[HSE06] tetragonal Co₂CrS₄ in No. 111 (remark: doubtful: it includes the strain energy of another functional's geometry): formation energy per atom = -0.4 eV atom⁻¹
[r2SCAN+SOC] orthorhombic Nb₃W₅ in No. 25: formation energy per atom = 0.1 eV atom⁻¹
[MACE-MPA-0 (machine-learned potential)] Ti6Sc2O in P-3m1: formation energy per atom = -0.6 eV atom⁻¹
[MS-PBEl] rhombohedral RbKBaSrCl₆ in No. 146: formation energy per atom = -2.3 eV atom⁻¹
[r2SCAN] tetragonal Ga₅AsSb₄ in No. 119: formation energy per atom = -0.3 eV atom⁻¹
[rSCAN] rhombohedral V₂WB₆ in No. 166: formation energy per atom = -0.6 eV atom⁻¹
[LDA] trigonal BaAg₂S₂ in No. 164: formation energy per atom = -1.0 eV atom⁻¹
[LDA] tetragonal TiIr₂Ga in No. 139: formation energy per atom = -0.8 eV atom⁻¹